Within DFT (PBE), Mg3Zn5Se6Te2 [P1] (remark: doubtful: it includes the strain energy of another functional's geometry) is found to have an energy of mixing from Zn4Se3Te and Mg4Se3Te in the Cm structure of 10.09 meV/atom. Within WC, Mg substituting for Fe in FePb2TaO6 [Fm-3m] (1 in 4) (remark: doubtful: the moment doesn't fit the electron count, so bands are partly filled on this k-mesh) is found to have a net spin moment of the cell of 9.763 μB and a largest spin moment on one atom of 2.745 μB. Within PET-OMat-S (machine-learned potential), a neutral Si vacancy (site 1 of 13) in GeSi13 [R3m] (42-atom cell, Si-rich) is found to have a formation energy of 3.59 eV. PtNi₂Al₃(100) [Cmmm, #65] (8.3 Å film) was studied in rev-vdW-DF2, where its work function equals 5.04 eV. Within DFT (PBEsol), P substituting for C in T2-MgAl2C2 [P-3m1] (8.33% P) is found to have a lattice constant a of 3.418 Å, a lattice constant c of 5.879 Å, a mean distance from the doped site to its 4 nearest neighbours of 2.362 Å and a change in volume per atom of 4.456 %. The (001) surface of MoPt [Pmma] (9.8 Å film) was studied in DFT (PBEsol), where its surface energy equals 2.55 J/m2. Within DFT (PBEsol), PtPdGeSi [Pmn2₁, #31] is found to have a density of states within about 0.2 eV of the Fermi level of 0.255 states/eV per atom. Cr3S4-type Co₃Se₄(001) (5.4 Å film) was studied in DFT (PBE), where its mean distance to the nearest neighbour equals 2.218 Å, its distance between the film's outermost nuclei equals 4.470 Å and its shortest distance between two atoms equals 2.182 Å. ZrTi₃(0001) [P6₃/mmc, #194] (9.4 Å film) was studied in DFT (PBEsol), where its density of states within about 0.2 eV of the Fermi level equals 1.605 states/eV per atom. The (001) surface of TaNO [C2/m] (12.8 Å film) was studied in DFT (PBEsol), where its ionization energy equals 6.10 eV. Within WC, Pb₂TeS [P4/mmm, #123] is found to have a calculated band gap of 0.00 eV. Within DFT (PBE), a neutral Pd vacancy in LaPdGa₆ [P4/mmm, #123] (32-atom cell) is found to have a density of states within about 0.4 eV of the Fermi level of 0.339 states/eV per atom.